First-principles data

Ir [Fm-3m], cleavage through a sheet of Rh on Ir sites in the (111) plane, 3.91 Rh per nm² or 1 per 4 primitive cells of the plane, neutral cell, cut between atomic planes 2.22 Å apart by r2SCAN+rVV10 on r2SCAN geometries (remark: not checked against measurements) => change in the work of rigid separation from the pure host value, per rhodium atom -0.01 eV, critical stress σc for rigid cleavage, estimated at the r²SCAN peak-stress opening 44.4 GPa, relative change in peak traction compared with the pure crystal, estimated at the r2SCAN peak opening -1.5 %